First-principles data

According to r²SCAN on HSE06 geometries, the $\mathrm{P_{Si}}$–$\mathrm{O_{i}}$ pair in 4H-SiC (4H polytype, charge 0, spin 1/2, on the hexagonal site of Si, about Cs symmetry, nucleus: C with 4 Si at 1.88 to 1.89 Å, 4.43 Å from the atom with the most spin, mean of 2 alike) (remark: this charge is never the stable one; in a test radical the isotropic part was over 25% off the all-electron value) has an isotropic ¹³C hyperfine coupling a of 18.9 MHz and an axial ¹³C hyperfine coupling b (A∥ = a + 2b) of 0.92 MHz.